DFT results

* clean rutile SnO2(110), ordered monolayer of the thiol C10H5F17S (R-SH → RS* + H*, R = 1H,1H,2H,2H-perfluorodecyl, H* on a surface anion), 1.86 molecules per nm², 2 per cell: rev-vdW-DF2 (remark: this kind of calculation missed its lab check; sensitive to the slab's thickness; such tilts were far too large) average tilt of the tails away from the perpendicular to the surface 63 °
* bare Al(111) substrate, ordered monolayer of the phosphonic acid C12H11O3P (R-PO(OH)2 → RPO3H* + ½ H2, R = biphenyl-4-yl), 4.84 molecules per nm², 2 per cell: rev-vdW-DF2 (remark: this kind of calculation missed its lab check; such tilts were far too large) average tilt of the tails away from the perpendicular to the surface 8.5 °
* bare rutile TiO2(110), ordered monolayer of the amine C4H11N (R-NH2 → RNH2*, R = butyl), 5.23 molecules per nm², 2 per cell: rev-vdW-DF2 (remark: this kind of calculation missed its lab check; sensitive to the slab's thickness; such tilts were far too large; not every molecule is bonded to the surface) average tilt of the tails away from the perpendicular to the surface 26.5 °